Simulation summary

| compound | symmetry | case | functional | remark | theoretical band gap [eV] |
|---|---|---|---|---|---|
| ordered Sc0.5In0.5N | I4_1/amd, #141 | - | DFT-PBEsol | - | 1.53 |
| LiAgTa2Te6 | C2/m | (010) surface, 7.3 Å film | DFT-PBE | doubtful: the gap is so narrow that the bands may be crossed or inverted | 0.09 |
| Pb3ZrHfSnO9 | Pm, #6 | - | HSE06@PBE | - | 3.84 |
| WMo2S6 | Cm, #8 | - | HSE06@PBE | - | 1.29 |